{"compound": "hexagonal Ba6GaBiSb", "space_group": "P-6, #174", "method": "SevenNet-0 (machine-learned potential)", "mean atomic volume [Å³ per atom]": 43.5}
{"compound": "rhombohedral InB6As7", "space_group": "R3, #146", "method": "GFN1-xTB (tight binding)", "calculated direct gap E_g,dir [eV]": 1.909}
{"compound": "tetragonal Ga2Al2NAs3", "space_group": "P-4m2, #115", "system": "(001) biaxial strain, ε = +2.25%", "method": "GFN1-xTB (tight binding)", "E_strained − E_unstrained [meV atom⁻¹]": 5.752, "average of the two in-plane principal stresses (tension taken as positive) [GPa]": 1.993}
{"compound": "WRh2Ga", "space_group": "I4/mmm", "method": "MACE-MPA-0 (machine-learned potential)", "bulk elastic modulus [GPa]": 260}
{"compound": "orthorhombic Ti3Nb3Ir2", "space_group": "Pmm2, #25", "method": "r2SCAN-L", "DOS near E_F (about ±0.2 eV) [states/eV per atom]": 0.880}
{"compound": "orthorhombic Ba3MoN3", "space_group": "Cmcm, #63", "method": "PET-OMat-S (machine-learned potential)", "formation enthalpy [eV/atom]": -0.70}
{"compound": "rhombohedral Cs4HgP2", "space_group": "R-3m, #166", "method": "B3LYP", "calculated direct gap E_g,dir [eV]": 2.055}
{"compound": "tetragonal V2PdCu", "space_group": "P4/mmm, #123", "system": "under +4.5% shear between [001] and [110]", "method": "r²SCAN", "DOS near E_F (about ±0.2 eV) [states/eV per atom]": 0.881, "average Fermi velocity [10⁵ m/s]": 3.226, "E_strained − E_unstrained [meV atom⁻¹]": 9.797, "τ [GPa]": 5.282}
{"compound": "orthorhombic aluminum antimonide (AlSb)", "space_group": "Cmcm, #63", "method": "GGA-PBEsol", "bulk elastic modulus [GPa]": 57, "observed": "AlSb (zincblende, F-43m): bulk modulus 58.2 GPa"}
{"compound": "trigonal TaNb6VC4", "space_group": "P3m1, #156", "method": "PET-OMAD-S (machine-learned potential)", "frequency of the lowest Γ-point optical mode (negative values denote imaginary frequencies) [cm⁻¹]": 28.84}
{"compound": "orthorhombic Ca2Co2CuO5", "space_group": "Amm2, #38", "method": "PET-OMat-S (machine-learned potential)", "mean atomic volume [Å³ per atom]": 12.4}
{"compound": "Cu2BiScSe4", "space_group": "Amm2", "method": "GGA-PBEsol", "energy relative to the I-42m ordering [meV atom⁻¹]": -4.175}